First-principles data

- Fe8Al (I4/mmm), (110) surface: RPBE DFT-RPBE adsorption energy E_ads of O -0.67 eV
- dibarium silicide (Pnma, #62), (001)-oriented surface: RPBE DFT-RPBE adsorption energy E_ads of O -1.50 eV
- Ti2Nb2C3 (C2/m), (31-1) surface: RPBE DFT-RPBE adsorption energy E_ads of O -2.12 eV
- MnGaGe (P4/nmm), (001) surface, slab: large: RPBE DFT-RPBE adsorption energy E_ads of O 0.646 eV
- Ti4TaMo (C2/m), (010) surface, slab: large: RPBE DFT-RPBE adsorption energy E_ads of O -3.098 eV
- Co5GaMn6 (Cmmm, #65), (010)-oriented surface: RPBE DFT-RPBE adsorption energy E_ads of O -0.86 eV, DFT-RPBE adsorption energy E_ads of C 1.20 eV, RPBE adsorption energy of C relative to that of O 2.06 eV
- Co8Sn4Y3 (P63mc, #186), (11-20)-oriented surface, slab: large: RPBE DFT-RPBE adsorption energy E_ads of O -2.201 eV
- CuAu-ordered In0.5Ga0.5Sb (P-4m2, #115), (112)-oriented surface: RPBE (remark: relaxed again to a volume 9% larger than its try's) DFT-RPBE adsorption energy E_ads of O 0.66 eV, energy of adsorption of CO (GGA-RPBE) -0.08 eV, RPBE adsorption energy of O relative to that of CO 0.74 eV
- Co3Ni13 (Amm2, #38), (010)-oriented surface: RPBE DFT-RPBE adsorption energy E_ads of O 0.112 eV
- Ca2Rh3Zn (R-3m, #166), (0001)-oriented surface: RPBE DFT-RPBE adsorption energy E_ads of O -0.33 eV
- BGaNb4 (P4/mcc, #124): RPBE DFT-RPBE adsorption energy E_ads of O -2.179 eV
- Co4FeGa (C2/m, #12), (310)-oriented surface: RPBE DFT-RPBE adsorption energy E_ads of O -0.03 eV, DFT-RPBE adsorption energy E_ads of C 1.47 eV, RPBE adsorption energy of C relative to that of O 1.508 eV